DFT results

crystal  symmetry  system  functional  remark  result
trigonal lutetium(III) fluoride  P-3c1, #165  -  PBE+D3  -  effective mass of electrons 0.49 m_0
orthorhombic ordered Ge0.875Si0.125  Amm2, #38  +6.75% shear deformation between [001] and [100]  revPBE  -  strain energy 17.67 meV/atom; shear component of the stress tensor 3.542 GPa
hexagonal LiGaGe  P6_3mc, #186  +2% (0001) biaxial strain  rSCAN  doubtful  density of states within about 0.2 eV of the Fermi energy 0.044 states/eV per atom
ScGa3N4  Pm-3m  +1.5% biaxial strain in the (110) plane  DFT (PBE)  -  calculated band gap 0.00 eV